{"formula": "monoclinic Mo3TaSe8", "sg": "Pm, #6", "case": "Fe_Mo (site 3 of 3), 1 of 6 replaced", "xc": "r2SCAN", "D(E) averaged from about 0.4 eV below to about 0.4 eV above EF [states/eV per atom]": 0.144}
{"formula": "SrRuFeO6", "sg": "P312", "xc": "r2SCAN", "atomic volume [Å³/atom]": 13.1}
{"formula": "monoclinic CaBa2B2S6", "sg": "C2/m, #12", "xc": "PBEsol", "VRH shear modulus G [GPa]": 17.29, "polycrystalline Young's modulus (Hill) [GPa]": 45.75, "νH": 0.323, "vL (polycrystal) [km/s]": 4.397, "polycrystalline transverse sound velocity [km/s]": 2.248}
{"formula": "monoclinic Zr3NaO6", "sg": "Cm, #8", "xc": "vdW-DF", "remark": "doubtful: it includes the strain energy of another functional's geometry", "heat of formation [eV/atom]": -3.22}
{"formula": "monoclinic Ir5Fe(010) surface", "sg": "Cm, #8", "case": "film thickness 8.1 Å", "xc": "PBEsol", "work function Φ [eV]": 4.98}
{"formula": "rhombohedral Cu2NiRu(11-20) surface", "sg": "R3m, #160", "case": "film thickness 7.7 Å", "xc": "HSE06", "remark": "doubtful: it includes the strain energy of another functional's geometry", "γ_surf [J/m²]": 2.07}
{"formula": "InGaAlP3", "sg": "Cmc21", "case": "(110) surface, 7.7 Å film", "xc": "r2SCAN", "E_vac − E_CBM [eV]": 3.62}
{"formula": "Sc2ZrO", "sg": "P63/mmc", "case": "(11-20) surface, 7.9 Å film", "xc": "HISS", "work function Φ [eV]": 3.34}
{"formula": "hexagonal SnNiSc(10-10) surface", "sg": "P-62m, #189", "case": "film thickness 12.3 Å", "xc": "r²SCAN+rVV10", "D(E) averaged from about 0.2 eV below to about 0.2 eV above EF [states/eV per atom]": 0.584}
{"formula": "monoclinic Co2Fe(001) surface", "sg": "C2/m, #12", "case": "film thickness 7.9 Å", "xc": "r2SCAN", "work function Φ [eV]": 4.13}
{"formula": "orthorhombic Sn2HfGeO8(100) surface", "sg": "Cmmm, #65", "case": "film thickness 9.9 Å", "xc": "HISS+SOC", "computed Eg [eV]": 3.60}
{"formula": "cubic BiSnCu", "sg": "F-43m, #216", "xc": "MS-PBEl", "atomic volume [Å³/atom]": 24.0}